ordered Sn0.75Ge0.25 [Fm-3m, No. 225] by PBEsol (remark: doubtful: the k-mesh, or the interpolation on it, may be too coarse) => density of states N(E) averaged over approximately EF ± 0.2 eV 0.512 states/eV per atom, mean Fermi speed 12.63 10⁵ m/s
SrMgAl4 [P6/mmm], -2% uniaxial strain along [11-20] by rVV10 (remark: doubtful: the k-mesh, or the interpolation on it, may be too coarse) => energy difference ΔE with respect to the unstrained lattice -0.488 meV/atom, uniaxial stress (tension positive) 0.115 GPa